DFT-r2SCAN predicts that Sc$_2$MgAg$_2$Au$_2$In [P-4m2, tetragonal] has an interband ε2 (0.5 eV) of 53, an interband ε2 (0.75 eV) of 43, an interband ε2 (1 eV) of 40, an interband ε2 (1.25 eV) of 25, an interband ε2 (1.5 eV) of 17 and an interband ε2 (2 eV) of 9.7.